[LAK on r²SCAN geometries] 4H-SiC (space group P6₃mc) with 1.56% of the C atoms replaced by Ga (7.6×10²⁰ cm⁻³), dopants: neutral and periodic, site: hexagonal, neighbors: 4 Si, lattice: undoped r2SCAN, site symmetry: 3m, SOC: off (remark: not checked against measurements; another form is close in energy, and other methods may prefer it): calculated mean energy of the majority-spin Ga p level in the gap (above the valence band edge) = 0.85 eV, calculated bottom of the majority-spin Ga p level in the gap (above the valence band edge) = 0.61 eV, calculated top of the majority-spin Ga p level in the gap (above the valence band edge) = 1.08 eV, filling of the majority-spin Ga p level in the gap = 100 %, share on Ga of the majority-spin Ga p level in the gap = 30 %